cubic Al-Li compound Al3Li (Pm-3m, #221), 0.2 at.% excess Li | r2SCAN + transition-state theory with r2SCAN vibrations (remark: this method missed its lab check on diffusion in compounds; a lower path may exist) | diffusion activation energy Q of Li for net transport, not tracer diffusion, at 300 °C: 1.82 eV | log10 D_Li (cm²/s) at 100 °C, net transport, not tracer: -24.6 | log10 D_Li (cm²/s) at 300 °C, net transport, not tracer: -16.9 | log10 D_Li (cm²/s) at 400 °C, net transport, not tracer: -14.5 | D_0 of Li for net transport (not tracer diffusion): 0.1 cm²/s | V_a of D_Li (net-transport diffusivity, not tracer): 0.99 atomic volumes